orthorhombic Sn7Y3 (Cmmm), neutral vacant Sn site (Va_Sn) (site 1 of 4), supercell of 30 atoms; LDA; near-Fermi-level density of states (DOS, window half-width ≈ 0.4 eV) 0.404 states/eV per atom
monoclinic Ca3Sr4Zn2 (010) surface (C2/m), 8.5 Å slab; PBEsol; WF 2.73 eV
orthorhombic MnO4Ti (Cccm), neutral Ti on the Mn site (Ti_Mn), supercell of 36 atoms; MS1; total spin moment m_s of the cell 15 μB; largest local spin magnetic moment μ_spin 2.695 μB
Heusler AlCu2Sc; N12; near-Fermi-level density of states (DOS, window half-width ≈ 0.4 eV) 0.399 states/eV per atom
monoclinic HfSe4Te (P2/m), 2D sheet, 1-layer slab; HSE06+D3(BJ) (remark: doubtful: it includes the strain energy of another functional's geometry); formation energy per atom -0.59 eV per atom
orthorhombic BaCu3Ni2 (Cmcm), Mn-for-Ni substitution (Mn_Ni), substitution level 1/8; vdW-DF-cx (remark: doubtful: it includes the strain energy of another functional's geometry); substitution energy 0.55 eV
orthorhombic CSi3 (001) surface (Cmcm), 6.6 Å slab; PBEsol; near-Fermi-level density of states (DOS, window half-width ≈ 0.2 eV) 0.476 states/eV per atom
cubic perovskite BaFeO3, As-for-Fe substitution (As_Fe), substitution level 1/7; PBEsol (remark: doubtful: the result may have an error that comes from the set-up or the analysis); largest local spin magnetic moment μ_spin 2.837 μB
monoclinic MgSeTe3Zn3 (010) surface (Cm), 6.4 Å slab; PBEsol; ionization potential (IP) 5.53 eV
orthorhombic Cu4GeSe8SnZn2 (Amm2); AK13 (remark: doubtful: the gap is so narrow that the bands may be inverted); electron band mass 0.11 mₑ
monoclinic C8MoNbZr6 (C2/m); HSE06; near-Fermi-level density of states (DOS, window half-width ≈ 0.4 eV) 0.187 states/eV per atom
monoclinic O5SeU (P21/m), N-for-O substitution (N_O) (site 1 of 3), substitution level 1/20; rVV10; total spin moment m_s of the cell 1 μB; largest local spin magnetic moment μ_spin 0.553 μB